| Compound | Symmetry | System | Theory | Result |
|---|---|---|---|---|
| ordered Cs0.5Rb0.5ScO2 | No. 187 | - | r²SCAN+rVV10 | calculated density 5.08 g/cm3; E_compound − E_competing phases 43 meV/atom; cohesive energy 5.62 eV atom⁻¹ |
| AlGe3V8O16 | No. 115 | - | DFT-r2SCAN | atomic volume 10 Å3/atom |
| ZrMoO5 (zirconium molybdenum oxide) | No. 15 | (100)-oriented surface | DFT-r2SCAN | ionisation energy 7.5 eV |
| Na2Ru2O7 (sodium ruthenium oxide) | No. 46 | neutral V_{O} | DFT-r2SCAN | change in net magnetic moment per vacancy 0.86 μ_B |
| LiVO2 | P63/mmc | (10-13) surface | DFT-r2SCAN | surface energy 2.1 J m⁻² |
| NaFeO3 (sodium iron oxide) | No. 74 | - | r²SCAN+U | maximum local magnetic moment 3.16 μ_B; μ_0M 1.00 T; absolute spin polarisation at the Fermi level 51 %; magnetic energy difference ΔE = E_other − E_FM (lowest-energy other order) 94 meV per magnetic atom |
| B11 AuTi | - | - | DFT-r2SCAN | ΔE_f -0.5 eV atom⁻¹ |
| Ca3Mg2Cu2As4 | P-3m1 | - | DFT-r2SCAN | calculated density 4.23 g/cm3; E_compound − E_competing phases 10 meV/atom; cohesive energy 3.65 eV atom⁻¹ |
| Li3Ta3O8 (lithium tantalum oxide) | No. 166 | - | DFT-r2SCAN | net magnetization 0.0 μB/atom |
| WNiPt | Pnma | (210) surface, no spin | DFT-r2SCAN | electron work function 5.2 eV |
| VSbO5 | No. 13 | - | DFT-HSE06 | calculated band gap 2.8 eV |
| ordered Hg0.25Cd0.75O | No. 121 | - | DFT-r2SCAN | net magnetization 0.0 μB/atom |